Simulation summary

Crystal	Space group	System	Functional	Remark	Result
double perovskite LiLa2RuO6	-	-1% uniaxial strain along [100]	HSE	-	total magnetic moment per atom 0.30 μB/atom
SnSi5CGe5	P3m1, #156	-	DFT-LDA	doubtful: it includes the strain energy of another functional's geometry	formation enthalpy 0.26 eV atom⁻¹
BaPbGe2O6	Fm-3m, #225	-	MN15-L	-	average electron effective mass 0.14 m_e
Pd4Ag2ZnCd	P4/mmm, #123	-	GGA-PBEsol	-	average volume per atom 15.4 Å³ per atom
Sr2Si3	Cmcm, #63	-2.4% biaxial strain in the (001) plane	GGA-PBEsol	-	average volume per atom 23.3 Å³ per atom
Y8P4TeSe3	Imm2	-	r²SCAN	-	D(E) averaged from about 0.4 eV below to about 0.4 eV above EF 0.356 states/eV per atom
Al2SeSCl2	Pm	-2.4% uniaxial strain along [010]	DFT-LDA	-	reciprocal of the direction-averaged inverse hole effective mass 0.932 m_e
Mg2Be2Zn3S7	Cm, #8	-	GW (G0W0@r2SCAN)	-	calculated band gap Eg 4.55 eV
Y2SnTe4	Cm, #8	at 1.5 GPa	GLLB-SC	-	calculated band gap Eg 1.11 eV
Cu2InBSe4	C2, #5	-	r²SCAN	-	onset energy of strong light absorption (abs. coeff. 10/μm) 1.936 eV; optical reflectivity at a wavelength of 589 nm 36.37 %; refractive index at 589 nm 3.796; k (589 nm) 0.927; refractive index at 193 nm 2.102; k (193 nm) 1.887
Ba4Zn6AlTlSn8	I-42m, #121	-	r²SCAN	-	average volume per atom 26.6 Å³ per atom
BaMg2Si2O7	C2/c	+4.5% biaxial strain in the (001) plane	rigid-ion Morse (force field)	-	strain-induced change in total energy 12.66 meV atom⁻¹; mean in-plane normal stress in the tension-positive convention 2.611 GPa
K2SrZn2S4	C2/m	-	PET-MAD-S 1.6 (machine-learned potential)	-	polycrystalline shear modulus in the Voigt-Reuss-Hill approximation 14.36 GPa; Young's modulus (Voigt–Reuss–Hill average) 35.83 GPa; ν_VRH 0.247; longitudinal wave velocity of the polycrystalline aggregate 3.755 km/s; transverse acoustic velocity vT in polycrystalline form 2.176 km/s; elastic-constant Debye temperature TD 243.2 K
Cr4AgZnTe8	F-43m	-	r2SCAN+rVV10	-	average volume per atom 26.3 Å³ per atom
C3H5AuIN	P2_1/m, #11	-	DD-RSH-CAM	-	calculated lowest direct band-gap energy E_dir 5.833 eV
Fe6CoNi3	P4mm, #99	-	SOGGA	-	D(E) averaged from about 0.2 eV below to about 0.2 eV above EF 0.913 states/eV per atom; electron spin polarization in an energy window around EF -26.81 %; highest spin magnetic moment among all atomic sites 2.537 μ_B